DFT results

Formula, Case, Method, Remark, Result
polar o-phase (Pca21) Hf0.5Zr0.5O2 (101) film with 8 layers of metal ions and vacuum on both sides, "P_s along c, interleaved Hf and Zr atomic layers, double-sided H2O adsorption, 5 per side per 37 Å² cell", r2SCAN+rVV10, not checked against measurements, "effective coordination number in cation layer 1, counted from the positively polarized surface 6.6; effective coordination number in cation layer 2, counted from the positively polarized surface 6.5; effective coordination number in cation layer 3, counted from the positively polarized surface 6.6; effective coordination number in cation layer 4, counted from the positively polarized surface 6.5; effective coordination number in cation layer 5, counted from the positively polarized surface 6.5; effective coordination number in cation layer 6, counted from the positively polarized surface 6.5"
"freestanding HfO2 membrane with (001) faces and 4 cation layers, derived from the monoclinic P21/c polymorph", without adsorbed species, r2SCAN+rVV10, not checked against measurements, "effective coordination number in cation layer 1 from the surface, averaged over both faces 4.8; effective coordination number in cation layer 2 from the surface, averaged over both faces 6.1"
polar o-phase (Pca21) ZrO2 (100) film with 4 layers of metal ions and vacuum on both sides, "bulk polarization along c, pristine surfaces", r2SCAN+rVV10, not checked against measurements; it may have no barrier to the lower form; only metastable, CN_eff (cation layer 1 from the higher-E_vac side) 4.9; CN_eff (cation layer 2 from the higher-E_vac side) 6.7; CN_eff (cation layer 3 from the higher-E_vac side) 6.2; CN_eff (cation layer 4 from the higher-E_vac side) 4.8
"free-standing α-Al2O3(11-20) slab (corundum, R-3c) with 6 cation layers", "indexed with a = 4.8 Å, b = 4.8 Å, c = 13.0 Å, coverage of 1 H2O per 36 Å² on each surface", r2SCAN+rVV10, not checked against measurements, "effective coordination number in cation layer 1 from the surface, averaged over both faces 5.3; effective coordination number in cation layer 2 from the surface, averaged over both faces 5.8; effective coordination number in cation layer 3 from the surface, averaged over both faces 5.8"
unsupported (001) nanosheet of 8 cation layers taken from the Pbcn polymorph of GeO2 (isostructural with α-PbO2), "indexed with a = 4.3 Å, b = 5.3 Å, c = 4.8 Å, no adsorbates", r2SCAN+rVV10, not checked against measurements, "effective coordination number in cation layer 1 from the surface, averaged over both faces 4.0; effective coordination number in cation layer 2 from the surface, averaged over both faces 6.0; effective coordination number in cation layer 3 from the surface, averaged over both faces 5.9; effective coordination number in cation layer 4 from the surface, averaged over both faces 6.0"
unsupported (100) nanosheet of 8 cation layers taken from cubic rock-salt MgO (Fm-3m), bare slab subjected to a biaxial strain of +2%, r2SCAN+rVV10, not checked against measurements, "effective coordination number in cation layer 1 from the surface, averaged over both faces 5.0; effective coordination number in cation layer 2 from the surface, averaged over both faces 6.0; effective coordination number in cation layer 3 from the surface, averaged over both faces 6.0; effective coordination number in cation layer 4 from the surface, averaged over both faces 6.0"
freestanding anatase (I41/amd) TiO2 (101) slab with 4 cation layers, "(2×1) cell, 2 H2O(ads)/39 Å² on each side", r2SCAN+rVV10, not checked against measurements, "effective coordination number in cation layer 1 from the surface, averaged over both faces 5.4; effective coordination number in cation layer 2 from the surface, averaged over both faces 5.9"
unsupported (100) nanosheet of 6 cation layers taken from cubic rock-salt GaN (Fm-3m), without adsorbed species, r2SCAN+rVV10, not checked against measurements, "effective coordination number in cation layer 1 from the surface, averaged over both faces 5.0; effective coordination number in cation layer 2 from the surface, averaged over both faces 6.0; effective coordination number in cation layer 3 from the surface, averaged over both faces 6.0"
a free-standing (010) film of 10 cation layers cut from β (C2/m) Ga2O3, "indexed on a 12.2 × 3.0 × 5.8 Å cell, with 10 H2O taken up on each face per 69 Å² cell", r2SCAN+rVV10, not checked against measurements, "effective coordination number in cation layer 1 from the surface, averaged over both faces 4.9; effective coordination number in cation layer 2 from the surface, averaged over both faces 4.9; effective coordination number in cation layer 3 from the surface, averaged over both faces 4.9; effective coordination number in cation layer 4 from the surface, averaged over both faces 4.9; effective coordination number in cation layer 5 from the surface, averaged over both faces 4.9"
"c-CeO2(110) (fluorite, Fm-3m, free-standing slab, 9 cation layers)", without adsorbed species, r2SCAN+rVV10, not checked against measurements, "effective coordination number in cation layer 1 from the surface, averaged over both faces 5.9; effective coordination number in cation layer 2 from the surface, averaged over both faces 7.9; effective coordination number in cation layer 3 from the surface, averaged over both faces 8.0; effective coordination number in cation layer 4 from the surface, averaged over both faces 8.0; effective coordination number in cation layer 5 from the surface, averaged over both faces 8.0"
(0001) slab in vacuum with 4 cation layers cleaved from bulk wurtzite ZnO (space group P6_3mc), "2×2 supercell, 2 F⁻ adsorbed on the positive surface and as many H⁺ on the negative surface per 36 Å² cell", r2SCAN+rVV10, not checked against measurements, "effective coordination number in cation layer 1, counted from the positively polarized surface 4.3; effective coordination number in cation layer 2, counted from the positively polarized surface 4.0; effective coordination number in cation layer 3, counted from the positively polarized surface 4.0; effective coordination number in cation layer 4, counted from the positively polarized surface 3.8"